DFT results

r2SCAN-D4//ωB97X-D3(BJ) gives the gas-phase ion-pair formation e⁻ + Ru(tBu-dad) → Ru⁺ + tBu-dad⁻ + e⁻ (tBu-dad: 1,4-di-tert-butyl-1,4-diazabutadiene) (remark: not checked against measurements; a ground state's spin is unsure; an atom's spin-orbit lowering may be too small) a thermochemical threshold energy at 0 K of 9.85 eV.

r2SCAN-D4//ωB97X-D3(BJ) gives the gas-phase ion-pair formation e⁻ + ZrCl4(PMe3) → ZrCl3(PMe3)⁺ + Cl⁻ + e⁻ (remark: not checked against measurements) a thermochemical threshold energy at 0 K of 6.95 eV.

PBE0-D3(BJ)//ωB97X-D3(BJ) predicts that the gas-phase electron-impact dissociative ionization CCl2 + e⁻ → Cl⁺ + CCl + 2e⁻ has a thermochemical threshold energy at 0 K of 16.33 eV.

CCSD(T)//ωB97X-D3(BJ) predicts that the gas-phase dissociative electron attachment e⁻ + GaMe2(NH2) → GaMe(NH2) + CH3⁻ (remark: not checked against measurements) has a thermochemical threshold energy at 0 K of 3.26 eV.

B2GP-PLYP-D3(BJ)//ωB97X-D3(BJ) predicts that the gas-phase ion-pair formation e⁻ + GaH3(SMe2) → GaH3⁻ + Me2S⁺ + e⁻ (remark: not checked against measurements) has a thermochemical threshold energy at 0 K of 9.07 eV.

CCSD(T)//ωB97X-D3(BJ) gives the gas-phase electron-impact dissociative ionization AgCl + e⁻ → Cl⁺ + Ag + 2e⁻ (remark: not checked against measurements) a thermochemical threshold energy at 0 K of 16.03 eV.

PBE0-D3(BJ)//ωB97X-D3(BJ) gives the gas-phase ion-pair formation e⁻ + MoFCl2 → MoFCl⁺ + Cl⁻ + e⁻ (remark: not checked against measurements) a thermochemical threshold energy at 0 K of 9.27 eV.

CCSD(T)//ωB97X-D3(BJ) predicts that the gas-phase electron-impact dissociative ionization InH2(AsH3) + e⁻ → H⁺ + InH(AsH3) + 2e⁻ (remark: not checked against measurements) has a thermochemical threshold energy at 0 K of 15.09 eV.

ωB97M-V//ωB97X-D3(BJ) predicts that the gas-phase electron-impact dissociative ionization e + GeClI → GeCl⁺ + I + 2e (remark: not checked against measurements) has a thermochemical threshold energy at 0 K of 9.96 eV.

ωB97M-V//ωB97X-D3(BJ) gives the gas-phase electron-impact dissociative ionization e + RhI2 → RhI⁺ + I + 2e (remark: not checked against measurements; includes a large, rough spin-orbit shift; a ground state's spin is unsure) a thermochemical threshold energy at 0 K of 10.03 eV.

CCSD(T)//ωB97X-D3(BJ) predicts that the gas-phase electron-impact dissociative ionization HfF2Cl2 + e⁻ → F⁺ + HfFCl2 + 2e⁻ (remark: not checked against measurements) has a thermochemical threshold energy at 0 K of 24.22 eV.

B2GP-PLYP-D3(BJ)//ωB97X-D3(BJ) predicts that the gas-phase dissociative electron attachment e⁻ + Ir(acac)(chd) → Ir(chd)⁻ + acac (acac: acetylacetonato, chd: 1,3-cyclohexadiene) (remark: not checked against measurements) has a thermochemical threshold energy at 0 K of 4.75 eV.

r2SCAN-D4//ωB97X-D3(BJ) predicts that the gas-phase dissociative ionization e⁻ + CH2SH → CH2 + SH⁺ + 2 e⁻ (parent molecule: sulfanylmethyl radical) (remark: not checked against measurements) has a thermochemical threshold energy at 0 K of 14.11 eV.

r2SCAN-D4//ωB97X-D3(BJ) predicts that the gas-phase electron-impact dissociative ionization e + BCl2I → BClI⁺ + Cl + 2e (remark: not checked against measurements) has a thermochemical threshold energy at 0 K of 12.02 eV.

B2GP-PLYP-D3(BJ)//ωB97X-D3(BJ) gives the gas-phase ion-pair formation e⁻ + AuMe2(PMe3) → AuMe(PMe3)⁺ + CH3⁻ + e⁻ (remark: not checked against measurements) a thermochemical threshold energy at 0 K of 7.94 eV.

ωB97M-V//ωB97X-D3(BJ) predicts that the gas-phase electron-impact dissociative ionization OsO2Cl + e⁻ → Cl⁺ + OsO2 + 2e⁻ (remark: not checked against measurements) has a thermochemical threshold energy at 0 K of 17.07 eV.

r2SCAN-D4//ωB97X-D3(BJ) gives the gas-phase dissociative ionization e⁻ + GeO(OH) → Ge(OH) + O⁺ + 2 e⁻ (remark: not checked against measurements) a thermochemical threshold energy at 0 K of 18.03 eV.

B2GP-PLYP-D3(BJ)//ωB97X-D3(BJ) predicts that the gas-phase dissociative electron attachment e⁻ + MoCl(PMe3) → Mo(PMe3)⁻ + Cl (remark: not checked against measurements; spin-contaminated; an electronic state is unsure) has a thermochemical threshold energy at 0 K of 5.09 eV.

ωB97M-V//ωB97X-D3(BJ) predicts that the process TiF(g) + e⁻ → Ti⁺(g) + F(g) + 2e⁻ (remark: not checked against measurements; unsure, as CCSD(T) disagrees) has a thermochemical threshold energy at 0 K of 12.34 eV.

r2SCAN-D4//ωB97X-D3(BJ) predicts that the gas-phase ion-pair formation e⁻ + BHMeCl → BMeCl⁺ + H⁻ + e⁻ (remark: not checked against measurements) has a thermochemical threshold energy at 0 K of 10.31 eV.

r2SCAN-D4//ωB97X-D3(BJ) predicts that the gas-phase dissociative ionization e⁻ + Ru(EtCp)Et(CO)2 → RuEt(CO)2⁺ + EtCp + 2 e⁻ (remark: not checked against measurements) has a thermochemical threshold energy at 0 K of 10.66 eV.

CCSD(T)//ωB97X-D3(BJ) predicts that neutral loss of NH2 on electron ionization of gaseous MoCl3(NH2) (products: MoCl3⁺ + NH2 + 2 e⁻) (remark: not checked against measurements) has a thermochemical threshold energy at 0 K of 12.06 eV.

CCSD(T)//ωB97X-D3(BJ) predicts that the gas-phase dissociative electron attachment e⁻ + BMeI → BI + CH3⁻ (remark: not checked against measurements) has a thermochemical threshold energy at 0 K of 2.78 eV.

ωB97M-V//ωB97X-D3(BJ) gives the gas-phase dissociative ionization e⁻ + EtCHO → CH3CH2CO + H⁺ + 2 e⁻ (parent molecule: propanal) a thermochemical threshold energy at 0 K of 17.22 eV.